We ran r²SCAN on SrMgAsH (space group P3m1) and found that its mass density is 3.83 g/cm3 and its energy relative to competing phases is 27 meV/atom.
We ran r²SCAN on Ba$_{3}$CuZnSb$_{3}$ (space group P-6) and found that its E$_{form}$ is -0.96 eV/atom.
We ran r2SCAN+rVV10 on Na$_{4}$Al$_{3}$BS$_{8}$ (space group C2) and found that its modulus of rigidity is 20.4 GPa and its modulus of elasticity in tension is 53.5 GPa.
We ran PBEsol on Sr2MgMoN4 (space group Pnma) and found that its E$_{form}$ is -1.00 eV/atom.
We ran r2SCAN+U on Li2CoO2F (space group P-3m1) and found that its lithium-7 quadrupolar coupling is 0.020 MHz.
When BaZrCl6 (space group R-3) (window: 120 400) is calculated with PBEsol, the wavenumber of the most intense Raman band in the 120–400 cm⁻¹ region is 157 cm^-1, the dS/dΩ of the strongest Raman line within 120–400 cm⁻¹ is 276.9 10⁻⁹ per cm and steradian, the combined scattering efficiency of all Raman peaks from 120 to 400 cm⁻¹ (longitudinal optical phonons omitted) is 583.7 10⁻⁹ per cm and steradian, the area fraction of the most intense Raman band in the 120–400 cm⁻¹ range among all bands above 50 cm⁻¹ (excluding longitudinal modes) is 43 % and the maximum phonon frequency ω$_{max}$ at the Gamma point (no NAC) is 323 cm^-1.
When V$_{4}$AlGeC$_{2}$ (space group Pmma) is calculated with r²SCAN, the mean atomic volume is 11.7 Å^3/atom.
We ran r²SCAN on MgPtBi (space group F-43m) and found that its E$_{form}$ is -0.60 eV/atom.